DFT results

DFT (LDA) predicts that the (110) surface plane of stishovite (silicon dioxide) (5.9 Å slab) (remark: doubtful: it includes the strain energy of another functional's geometry) has a surface energy of 1.59 J/m2. In experiments on SiO2 (amorphous), the mean surface energy is 0.259 J/m² (296 K, surface in air, HF solution calorimetry).

DFT (LDA) predicts that a neutral Ti-on-Sr antisite defect (Ti$_\text{Sr}$) in cubic STO (Pm$\bar{3}$m, No. 221) (35-atom cell, μ$_i$ = μ$_i$(pure element)) (remark: doubtful: it includes the strain energy of another functional's geometry) has a formation energy of 5.66 eV.

DFT (LDA) predicts that the (010) surface plane of CoWP (Pnma, No. 62) (5.6 Å slab) has a work function of 4.97 eV.

DFT (r2SCAN) predicts that the (100) surface plane of Co$_2$ZrSi$_2$ (I4/mmm, No. 139) (7.4 Å slab) (remark: doubtful: it includes the strain energy of another functional's geometry) has a surface energy of 2.83 J/m2.

DFT (PBEsol) gives a Mg dopant on a Si site (Mg$_\text{Si}$) (site 2 of 4) in GeSi$_4$ (C2/m, No. 12) (site fraction 1/24) a lattice constant a of 6.719 Å, a lattice constant b of 3.883 Å, a lattice constant c of 16.22 Å, a mean distance from the doped site to its 4 nearest neighbours of 2.555 Å and a change in volume per atom of 1.521 %.

PET-OMAD-S (machine-learned potential) gives the (100) surface of AgCuIn4 (I422) (6.8 Å film) a surface energy of 0.65 J/m2.

DFT (PBE) predicts that In$_4$Sb$_3$As (R3m, No. 160) has a lattice constant a of 18.47 Å and a lattice constant c of 11.30 Å.

DFT (r2SCAN) gives a neutral Cu-on-Ge antisite defect (Cu$_\text{Ge}$) in Cu$_2$GeSe$_3$ (copper germanium selenide) (Cc, No. 9) (36-atom cell, μ$_i$ = μ$_i$(pure element)) a formation energy of 0.20 eV.

DFT (PBE) gives the (100) surface plane of orthorhombic platinum silicide (Pnma, No. 62) (11.2 Å slab) a density of states within about 0.2 eV of the Fermi level of 0.281 states/eV per atom.

r2SCAN+D3(BJ) gives a Cd dopant on an Al site (Cd$_\text{Al}$) (site 3 of 4) in Al$_4$Se$_3$S (P3m1, No. 156) (site fraction 1/16) (remark: doubtful) a net spin moment of the cell of 1 μB.

DFT (PBE) gives Zr$_2$As$_3$P (Pm, No. 6) a density of states within about 0.4 eV of the Fermi level of 0.195 states/eV per atom, a shear modulus (Hill average) of 74.52 GPa and a Young's modulus (Hill average) of 183.6 GPa.

DFT (PBE) gives neutral Li in an interstitial position (Li$_\text{i}$) in Ga$_3$PO$_7$ (R3m, No. 160) (33-atom cell, μ$_i$ = μ$_i$(pure element)) (remark: doubtful: it includes the strain energy of another functional's geometry) a formation energy of 0.90 eV.